Simulation summary

GeH4 in No. 63 / LDA / DOS within ~0.2 eV of E_F: 0.126 states/eV per atom / energy relative to the P212121 phase: 133.9 meV atom⁻¹
VCu8 in No. 139 / WC (remark: not the ground state) / DOS within ~0.2 eV of E_F: 0.730 states/eV per atom / electron spin polarization in an energy window around E_F: 36.47 % / max. atomic spin moment m_s: 1.744 Bohr magnetons
ZrNb2SiC4 in No. 160 / HSE06 / DOS within ~0.2 eV of E_F: 0.146 states/eV per atom
CaSr2PdO5 in No. 71, on the lattice of BaSr2PdO5 / r2SCAN / DOS within ~0.2 eV of E_F: 0.199 states/eV per atom